Simulation summary

r²SCAN+D3(BJ) gives ordered HgBr<sub>1.5</sub>I<sub>0.5</sub> (Cm, no. 8) (at 0.5 GPa) (remark: without LO-TO splitting) an ω<sub>max</sub>(Γ) of 233 cm^-1.
DFT (PBEsol) gives AlGaLi<sub>2</sub>O<sub>4</sub> (I-4, no. 82) a formation energy of -2.40 eV per atom.
EAM (force field) gives Ni<sub>5</sub>Mo (P-62m, no. 189) a cell volume per atom of 11.6 Å³ per atom.
HSE06 hybrid DFT predicts that YBS<sub>3</sub> (C2/m, no. 12) (+1.5% biaxial strain in the (001) plane) has a theoretical direct gap E<sub>g</sub>,dir of 2.544 eV, a strain energy per atom of 3.546 meV per atom and an average in-plane stress (tensile positive) of 2.090 GPa.
DFT (PBEsol) predicts that Al<sub>5</sub>PAsSb<sub>3</sub> (Imm2, no. 44) (at 2 GPa) (remark: doubtful) has a low-frequency dielectric constant of 12.5.
HSE06 hybrid DFT predicts that AlCuMg (I4mm, no. 107) has a bulk elastic modulus of 73 GPa.
MVS gives Tl<sub>2</sub>MoNaF<sub>6</sub> (Fm-3m, no. 225) a largest atomic spin magnetic moment of 2.590 Bohr magnetons.
r²SCAN+D3(BJ)-ATM predicts that NbTaAs<sub>2</sub>P<sub>2</sub> (P-1, no. 2) has a formation energy of -0.68 eV per atom.